DFT results

Calculations on a (001)-oriented yttrium monophosphide surface (Fm-3m) (5.6 Å film) with PBE yield a work function φ of 3.77 eV.
Calculations on the (010) surface of In2Ga2AlAs5 (Cm) (4.1 Å film) with HSE06@PBE yield a computed VBM–CBM gap of 2.26 eV.
Calculations on a (010)-oriented Al4 As3 Sb1 surface (Cm) (6.2 Å film) with PBEsol yield a valence band maximum below the vacuum level of 5.23 eV.
Calculations on neutral antisite W on the Mo sublattice in Mo1 S4 W1 (P-3m1) (48-atom cell, from the pure elements) with LDA (remark: doubtful: it includes the strain energy of another functional's geometry) yield an E_form of 0.20 eV.
Calculations on Ca1 F4 Mg1 (P4/mmm) with LDA (remark: doubtful: it includes the strain energy of another functional's geometry) yield an enthalpy of mixing ΔH_mix from the Fm-3m end members CaF2 and MgF2 of 41.98 meV/atom.
Calculations on a (111)-oriented face-centered cubic gold surface (4.7 Å film) with PBEsol yield a work function φ of 5.55 eV. When it is measured, the work function is 5.31 eV (fcc, (111) face).
Calculations on F incorporated on the O sublattice (next to 2 Si) in O4 Si1 Sn1 (Cmmm) (under +1% of biaxial strain in the (001) plane ({001} on the underlying tetragonal axes), 6.25% F) with PBEsol yield a computed widest DOS gap near the Fermi level EF of 1.290 eV and a computed gap between the highest occupied and lowest unoccupied levels of 0.000 eV.
Calculations on a (001)-oriented Mo2 W1 surface (Fmmm) (13.3 Å film) with PBE yield a work function φ of 4.54 eV.
Calculations on Ge3Si3N8 (Imm2) with mBJ yield a computed widest DOS gap near the Fermi level EF of 3.503 eV and a computed gap between the highest occupied and lowest unoccupied levels of 3.503 eV.
Calculations on a (11-20)-oriented Al1 In1 P2 surface (R3m) (9.9 Å film) with revPBE+D3(BJ) (remark: doubtful: it includes the strain energy of another functional's geometry) yield a surface energy per unit area of 1.00 J m-2.
With PBEsol, we obtain for Se incorporated on the As sublattice (next to 3 Al and 3 Ga) in Al3 As4 Ga1 (C2/m) (under -1.2% of biaxial strain in the (11-20) plane, 6.25% Se) an electronic density of states near the Fermi level (within about 0.4 eV) of 0.260 states/eV per atom.
Calculations on a neutral Si vacancy in bridgmanite (MgSiO3) (Pnma) (40-atom cell) with LDA yield a net spin magnetic moment per cell of 4.001 μ_B and a highest spin magnetic moment among all atomic sites of 0.376 μ_B.